## an O vacancy near the interface of amorphous HfO2 on amorphous InGaZn4O7, 1.8 Å into the amorphous HfO2 from interface 1
HSE06 results
remark: one site in one model; shallow levels aren't counted; the defect moves or rebonds away from this site; a lower structure may be missing
lowest-formation-energy charge state across the whole amorphous InGaZn4O7 band gap: 2 e

## F-decorated O vacancy near the interface of amorphous Al2O3 on amorphous InGaZn4O7, 1.9 Å into the a-Al2O3 from interface 1
HSE06 results
remark: one site in one model; shallow levels aren't counted
lowest-formation-energy charge state across the whole amorphous InGaZn4O7 band gap: 1 e